DFT results

otherwise H-saturated Ge(001)(2×1), reaction GeH3* → GeH* + H2(g) (elimination from an adsorbed fragment; the group's H leaves with one of its own H atoms) at the two atoms of one dimer (Ge-GeH3 and Ge-H), 2.56 nm² cell
functional: transition-state theory on rev-vdW-DF2//r²SCAN+rVV10
remark: not checked against measurements; a higher saddle may lie on the way; the surface rearranged as it relaxed
log10[k(300 °C)/s⁻¹]: 0.1
log10[k(400 °C)/s⁻¹]: 2.1
log10[k(500 °C)/s⁻¹]: 3.5

clean Si(001)-(2×1) with one subsurface As atom just below the reaction site, reaction BH3(g) → BH2* + H* (dissociative adsorption) at the two atoms of one dimer (bare Si and bare Si), 2.36 nm² cell
functional: transition-state theory on r²SCAN+rVV10
remark: this method missed its lab check on barriers
log10 of the rate constant in s⁻¹ from the adsorbed state at 400 °C: 12.1

H-terminated GaN(0001) apart from the reaction site, reaction CH3* + H* → CH2* + H2(g) (elimination from an adsorbed fragment; the group's H leaves with the other site's H) at two neighbouring top atoms (Ga-CH3 and Ga-H), H on three top atoms in four, 1.05 nm² cell
functional: transition-state theory on ωB97M-V//r²SCAN+rVV10
remark: not checked against measurements
log10[k(700 °C)/s⁻¹]: -1.5
log10[k(900 °C)/s⁻¹]: 0.8
log10[k(1100 °C)/s⁻¹]: 2.4

hydroxylated (0001) surface of α-Al2O3 with a bridging OH density of 15.3 nm⁻², reaction O-AlMe(OiPr)* + H2O → O-Al(OH)(OiPr)* + CH4 (co-reactant's ligand exchange; following O-H* + AlMe2(OiPr) → O-AlMe(OiPr)* + CH4; the grafted Al is bonded to one O and one OH of the surface), 1.37 nm² cell
functional: transition-state theory on ωB97M-V//r²SCAN+rVV10
remark: r2SCAN+rVV10 missed its lab check on barriers
log10 of the rate constant in s⁻¹ from the adsorbed state at 300 °C: 5.8
log10 of the rate constant in s⁻¹ from the adsorbed state at 400 °C: 6.8

(110) surface of silicon with every outermost atom terminated by a single fluorine atom, etch step (*Si)SiF3 → *SiF + SiF2(g) (SiF2 leaving; once the site has reacted with 2 F2), 1.25 nm² cell
functional: transition-state theory on r²SCAN+rVV10
remark: this method missed its lab check on barriers
barrier-crossing rate constant at 25 °C, expressed as log10(k/s⁻¹): -13.2
barrier-crossing rate constant at 250 °C, expressed as log10(k/s⁻¹): -1.9
barrier-crossing rate constant at 600 °C, expressed as log10(k/s⁻¹): 4.1

Si(111) with H termination away from the reaction site, reaction Cl* + H* → HCl(g) (recombinative desorption) at two neighbouring top atoms (Si-Cl and Ge-H), 1.15 nm² cell
functional: transition-state theory on HSE06-D3(BJ)//r²SCAN+rVV10
remark: r2SCAN+rVV10 missed its lab check on barriers; a state with two lone dangling bonds may have a lower, spin-polarized form; the products lie above the transition state; the saddle may be that of another motion
log10[k(400 °C)/s⁻¹]: -5.7
log10[k(600 °C)/s⁻¹]: -1.1
log10[k(800 °C)/s⁻¹]: 1.8
log10[k(1000 °C)/s⁻¹]: 3.8

a-SiO2 (1.4 free OH nm⁻²), etch step (*O)2SiF2 + HF(g) + HF(g) → (*O)SiF3 + *OH + HF(g) (HF breaking the Si-O back bond, with a second HF as the proton's relay; once the site has reacted with 1 HF), at the Si that starts bonded to F at 1.58, F at 1.58, O at 1.59 and O at 1.60 Å, whose 1.60 Å bond breaks, 1.45 nm² cell
functional: transition-state theory on rev-vdW-DF2//r²SCAN+rVV10
remark: r2SCAN+rVV10 missed its lab check on barriers; a lower adsorbed state, with the proton already passed, may exist; one patch of a glass that a learned potential made; one site of one small amorphous model; the surface is metastable, as it has a lower form
log10 of the rate constant in s⁻¹ for reaction from the adsorbed state at 25 °C: 3.2
log10 of the rate constant in s⁻¹ for reaction from the adsorbed state at 250 °C: 6.7
log10 of the rate constant in s⁻¹ for reaction from the adsorbed state at 600 °C: 8.6

otherwise H-saturated Si(001)(2×1), reaction Cl* + H* → HCl(g) (recombinative desorption) at neighbouring atoms of two dimers in one row (Si-Cl and C-H), 2.36 nm² cell
functional: transition-state theory on rev-vdW-DF2//r²SCAN+rVV10
remark: r2SCAN+rVV10 missed its lab check on barriers; a higher saddle may lie on the way; a lower path may exist; other bonds change too; the products lie above the transition state; the saddle may be that of another motion; the surface rearranged as it relaxed
log10[k(400 °C)/s⁻¹]: -8.7
log10[k(600 °C)/s⁻¹]: -3.1
log10[k(800 °C)/s⁻¹]: 0.3
log10[k(1000 °C)/s⁻¹]: 2.7